First-principles data

compound  space group  system  functional  formation energy [eV per atom]
monoclinic ZnAg₂SiSSe₃  Cm  Cm ordered phase, 50% dissimilar pairs  PET-OMAD-S (machine-learned potential)  -0.4